DFT results

Ge4SeS3 [P-1], Rh-on-Ge substitution (Rh_Ge), at the 2i position of the ordered alloy, a site surrounded by 2 S and 1 Se atoms at 2.48 Å on average by HSE06 -> minimum Rh–S interatomic distance in charge state -2 2.33 angstrom, Rh dopant offset from the lattice site at q = -2 0.96 angstrom, minimum Rh–S interatomic distance in charge state -3 2.31 angstrom, Rh dopant offset from the lattice site at q = -3 1.02 angstrom